DFT results

Compound & Space group & System & Functional & Remark & Result \\
\hline
alpha-quartz silica & #154 & Al-C pair (Al(Si)–C(Si)), M_tot = 1 μ_B at q = 0, M_tot = 0 μ_B at q = -1 & r²SCAN & such energies were too low in their lab check & vertical emission energy for radiative electron capture at charge state 0 3.00 eV; Franck-Condon photoionization energy for hole release from charge 0 3.61 eV \\
monoclinic zirconium dioxide & - & C interstitial (C(i)), total spin moment of 1 μB in the -1 charge state and 0 μB in the -2 charge state, with a metastable structure in the -2 charge state & HISS & one charge is never the lowest (negative U); the host also self-traps holes; such values missed their lab check & vertical optical emission energy, defect to valence band, charge -2 before capture 3.12 eV; Franck-Condon photoionization energy for hole release from charge -1 5.65 eV \\
diamond cubic silicon & #227 & As-Si pair (As(Si)–Si(i)), M_tot = 0 μ_B at q = +1, M_tot = 1 μ_B at q = 0 & HSE06 & it has rearranged away from the named sites; such energies were too low in their lab check & vertical emission energy for radiative electron capture at charge state +1 0.44 eV; vertical absorption energy for exciting an electron from the defect at charge 0 to the conduction band 1.05 eV; vertical optical emission energy, defect to valence band, charge 0 before capture 0.09 eV; Franck-Condon photoionization energy for hole release from charge +1 0.70 eV \\
InGaZnO4 (IGZO) & #10 & Li-Li pair (Li(Zn)–Li(Zn)), cation-ordered structure, total magnetic moment 1 μB for q = -1 and 0 μB for q = -2 & DD-r2SCAN & the pair isn't bound at some charges; such values missed their lab check & vertical emission energy for radiative electron capture at charge state -1 0.43 eV; Franck-Condon photoionization energy for hole release from charge -1 3.65 eV \\